First-principles data

Within r2SCAN+rVV10, In4SeS3 in R3m is found to have a V/N of 27.1 Å³/atom.

A sheet of Pb2SeS was studied in DFT-PBEsol, where its computed band-gap energy equals 1.27 eV.

A (11-20) slab of Al2CTe (about 7 Å thick (on the ordered crystal's own axes), with Se for the outermost Te) was studied in DFT (LDA), where its E_vac − E_VBM equals 5.00 eV.

PdPt3Ge2Si2 in Pm was studied in DFT-PBE (remark: doubtful: it includes the strain energy of another functional's geometry), where its formation enthalpy equals -0.55 eV per atom.

A 2D sheet of In3Al2GaS6 was studied in hybrid DFT (HSE06) (remark: doubtful), where its EA equals 4.36 eV.

Zr4PtPd3SiGe3 in Pm was studied in DFT-PBE, where its V/N equals 17.2 Å³/atom.

Within DFT-PBEsol, the (11-20) face of CdPbSeTe in P3m1 (4.6 Å film) is found to have a mean nearest-neighbour distance of 2.685 Å, a z_max − z_min of the slab's atomic positions of 2.780 Å and a min. internuclear distance of 2.606 Å.

Within PET-OMAD-S (machine-learned potential), Sn3CSi12 in I-4m2 is found to have a V/N of 20.8 Å³/atom.